{"formula": "Ba2TaRuO6", "sg": "P4/mmm", "case": "neutral carbon interstitial, pure-element reservoirs, 30-atom supercell", "xc": "SevenNet-0 (machine-learned potential)", "defect formation enthalpy ΔHf [eV]": 2.47}
{"formula": "Ru2CuAl3", "case": "film with its surfaces parallel to the (010) planes, approximately 12 Å thick, {110} in cubic notation, with cobalt replacing the outermost ruthenium", "xc": "rMS-RPBEl", "remark": "doubtful", "electron work function [eV]": 4.43}
{"formula": "Zr4TeS7", "sg": "Cm", "xc": "r2SCAN+D3(BJ)", "crystal density [g/cm³]": 4.086, "mean nearest-neighbor separation [angstrom]": 2.586, "a-axis lattice constant [angstrom]": 25.28, "lattice parameter b [angstrom]": 3.709, "lattice constant c [angstrom]": 6.419, "conventional-cell β [degrees]": 104.5}
{"formula": "Cu8AgPd5In6Sn4", "sg": "Pm", "xc": "GGA-PBEsol", "ΔHf [eV per atom]": -0.04}
{"formula": "ZrCo2BSi", "sg": "I4mm", "case": "substitutional gallium on the boron site, 1 out of 5", "xc": "HSE", "energy of substitution [eV]": 1.17}
{"formula": "(110)-oriented Ca4Au5In surface", "sg": "P4/mmm", "case": "slab thickness = 10.1 Å", "xc": "HSE", "remark": "doubtful: it includes the strain energy of another functional's geometry", "surface energy σ [J m⁻²]": 0.56}
{"formula": "Cu3AsS4", "sg": "P-43m", "case": "substitutional tellurium on the copper site, 1 out of 12", "xc": "HSE", "energy of substitution [eV]": 2.99}
{"formula": "BaPdAg2", "sg": "R-3m", "xc": "GGA-PBEsol", "lowest zone-center optical phonon frequency (negative if imaginary) [cm^-1]": 47.63}
{"formula": "(100)-oriented Pd8SnAs2 surface", "sg": "P-1", "case": "slab thickness = 4.5 Å", "xc": "BEEF-vdW", "remark": "doubtful: it includes the strain energy of another functional's geometry", "surface energy σ [J m⁻²]": 1.03}
{"formula": "HMnOCl", "sg": "Cmc21", "case": "Al substituting for Mn, 1 in 8", "xc": "r2SCAN+rVV10", "remark": "doubtful: it includes the strain energy of another functional's geometry", "energy of substitution [eV]": 0.48}
{"formula": "KOsF6", "sg": "R-3m", "xc": "GGA-PBEsol", "net spin moment [μB per atom]": 0.38}
{"formula": "FeNi5P", "sg": "P4/mmm", "case": "neutral nickel-site vacancy (11-fold site), calculated in a cell of 28 atoms", "xc": "GAM", "density of electronic states g(E) within roughly 0.4 eV on either side of the Fermi level [states/eV per atom]": 0.586, "spin polarisation in the vicinity of the Fermi level [%]": -34.23, "net spin magnetization integrated over the cell [Bohr magnetons]": 19.88, "maximum atom-resolved spin moment [Bohr magnetons]": 3.256}
{"formula": "Y2ScGaN4", "sg": "C2/m", "xc": "GGA-PBEsol", "electron effective mass m* [m₀]": 0.27}
{"formula": "Cs2YbCl4", "sg": "I4/mmm", "xc": "GGA-PBEsol", "second-order elastic constant C44 [GPa]": 5.20, "Voigt-Reuss-Hill Poisson ratio ν_VRH": 0.301, "polycrystalline longitudinal sound velocity [km s⁻¹]": 2.928, "transverse acoustic velocity vT in polycrystalline form [km s⁻¹]": 1.562, "Debye temperature ΘD from the average sound velocity [K]": 160.8}
{"formula": "K2NaGaI4", "sg": "P2/m", "case": "neutral iodine-site vacancy (next to 2 Ga, 3 K and 1 Na), calculated in a cell of 32 atoms", "xc": "LDA", "net spin magnetization integrated over the cell [Bohr magnetons]": 1, "maximum atom-resolved spin moment [Bohr magnetons]": 0.358}
{"formula": "LaZn3Si", "sg": "I4mm", "xc": "r2SCAN+SOC", "density of electronic states g(E) within roughly 0.4 eV on either side of the Fermi level [states/eV per atom]": 0.275}